Q: What does PBEsol give for MgLa$_2$SnO$_6$ [R-3, no. 148]?
A: The atomic volume is 12.8 A^3/atom.

Task: estimate the HSE06 result for CsHgTlCl$_6$ [P312, no. 149] (+3% uniaxial deformation along [11-20], cell otherwise fixed).
Answer: calculated bandgap energy 3.29 eV

Q: What does PET-OMAD-S (machine-learned potential) give for SrMoAsO$_2$ [P4/mmm, no. 123]?
A: The elastic stiffness coefficient c$_{44}$ is 38.44 GPa, the ν$_H$ is 0.287, the polycrystalline P-wave velocity is 6.226 km s⁻¹, the isotropic aggregate V$_S$ is 3.400 km s⁻¹ and the Debye characteristic temperature from elastic data is 446.8 K.

Task: estimate the r2SCAN result for calcium disulfide [Pa-3, no. 205] (remark: doubtful: it includes the strain energy of another functional's geometry).
Answer: formation energy from the elements -1.57 eV per atom

Task: estimate the LAK result for a sheet of B$_2$NSb (+0.75% in-plane biaxial strain).
Answer: strain energy per atom 1.158 meV per atom and average in-plane stress (tensile positive) 0.794 N/m

Q: What does LDA give for Fe$_4$Pt [I4/m, no. 87] (spiral magnetic structure, 120° turn angle)?
A: The maximum spin magnetic moment on a single atom is 2.114 μB and the ΔE vs. the FM-start solution is 230.7 meV per Fe atom.

Task: estimate the PBEsol result for Ni$_3$P$_2$ [P-4m2, no. 115].
Answer: DOS near E$_F$ (about ±0.2 eV) 0.716 states/eV per atom

Task: estimate the PET-OMat-S+D3(BJ) (machine-learned potential) result for Ba5MgTe5S [Cm].
Answer: lowest optical phonon frequency at Γ (imaginary shown as negative) 36.83 cm⁻¹

Q: What does OFR2 give for Au8AgSi2 [C2/m]?
A: The DOS near E$_F$ (about ±0.4 eV) is 0.294 states/eV per atom.

Q: What does OFR2 give for Zn2MnMgN [P4/mmm] (on the lattice of MgMnNi2N)?
A: The total magnetic moment per atom is 0.47 μ_B/atom.

Task: estimate the rVV10 result for Pb$_4$H$_6$Cl$_{10}$Si$_4$ [P-1, no. 2] (pressurized to 4.5 GPa) (remark: without LO-TO splitting).
Answer: ω$_{max}$(Γ) 1765 cm⁻¹

Q: What does PBEsol give for CoW$_3$ [Fm-3m, no. 225]?
A: The lowest optical phonon frequency at Γ (imaginary shown as negative) is 134.2 cm⁻¹.